First-principles data

At the CHGNet 0.3.0 (machine-learned potential) level, NbZrCN in P4/mmm (-0.5% uniaxial deformation along [001]) shows a strain energy of 0.206 meV/atom and a uniaxial tensile stress (negative in compression) of -1.170 GPa.

According to PET-OMat-S (machine-learned potential), PbSi2N4 in I-42d (remark: without LO-TO splitting) has an ω_max(Γ) of 888 cm^-1.

At the PET-OMat-S (machine-learned potential) level, Nb4SbAsBi2 in Pc shows an enthalpy of formation of 0.0 eV per atom.

At the PET-MAD-S 1.6 (machine-learned potential) level, InSb in P63/mmc shows an enthalpy of formation of 0.0 eV per atom. In the lab, InSb (ZnS type, F-43m) shows a formation enthalpy of -30.7 kJ/mol (298 K).

According to GW (G0W0 from PBEsol), anatase HfO2 in I41/amd (-0.5% biaxial strain in the (001) plane) has a calculated bandgap energy of 6.5 eV. In the lab, unstrained HfO2 (amorphous) shows a band gap of 5.7 eV (electron energy loss spectroscopy).

At the MACE-MPA-0 (machine-learned potential) level, Cu2Co3Ni3 in P4mm shows an enthalpy of formation of 0.1 eV per atom.

At the PET-MAD-S 1.6 (machine-learned potential) level, IrScSb in P-62m shows a GH of 40.09 GPa, a Hill-averaged Young's modulus of 109.4 GPa, a single-crystal elastic constant C11 of 198.6 GPa, a single-crystal elastic constant C12 of 114.2 GPa, a single-crystal elastic constant C13 of 98.87 GPa and a single-crystal elastic constant C33 of 196.5 GPa.

According to r²SCAN, MoW3Se7Te in P3m1 has a calculated minimum vertical band gap of 1.041 eV.

According to PBE+D3(BJ), HfSeTe in Cm (Cm order with 54% unlike pairs) has a ρ of 7.934 g/cc, a mean nearest-neighbour distance of 2.731 Å, a unit-cell parameter a of 12.90 Å, a unit-cell edge length b of 7.600 Å, a lattice constant c of 9.199 Å and a conventional-cell β of 134.4 degrees.

At the HSE06@PBE level, AlGaBN3 in P3m1 (under 3 GPa) shows a calculated minimum vertical band gap of 4.689 eV.

According to LAK, BaNi2PbSi in I4mm has a calculated bandgap energy of 0.0 eV.

At the PET-OMAD-S (machine-learned potential) level, Ba2LaTaO6 in R-3 (+4.5% biaxial strain in the (0001) plane) (remark: without LO-TO splitting) shows an ω_max(Γ) of 694 cm^-1.

At the LDA level, t-Te ((0001) biaxial strain, ε = -3%) shows a strain energy of 9.181 meV/atom and a ⟨σ∥⟩ (tension positive) of -1.642 GPa.

At the GGA-PBEsol level, Cd5SSe2Te2 in Imm2 (remark: doubtful) shows an average DOS within approximately ±0.2 eV of the Fermi level of 0.210 states/eV per atom.

According to GGA-PBE, AlInCu2O4 in C2/m has a lowest optical-branch frequency at the BZ center (negative for an imaginary mode) of 104.2 cm^-1.

At the GGA-PBE level, SiCu3 in Pm-3m shows a lowest optical-branch frequency at the BZ center (negative for an imaginary mode) of 130.3 cm^-1.